## MgLaNi2Ga2 (P-3m1), (11-20) surface, 6.3 Å film
LDA results
work function: 4.09 eV